the reaction CH3CH(CH3)OH* → CH3C(CH3)OH* + H* on Rh(111) precovered with 1.3 hfac per nm², 1.57 nm² cell, hfac: hexafluoroacetylacetonate by optB88-vdW//rev-vdW-DF2 (remark: the same calculation in rev-vdW-DF2 missed its lab check on clean surfaces' barriers; the clean surface's cell may differ in width) → transition-state energy relative to that on the clean surface, both referenced to the gas phase -0.36 eV
the reaction Ru(C2H5)Cp(CO)2* → Ru(C2H5)Cp(CO)* + CO* on Ru(10-15) precovered with 1.8 (Cp) per nm², 1.69 nm² cell by RPBE//rev-vdW-DF2 (remark: it binds differently on the clean surface) → transition-state energy relative to that on the clean surface, both referenced to the gas phase 0.22 eV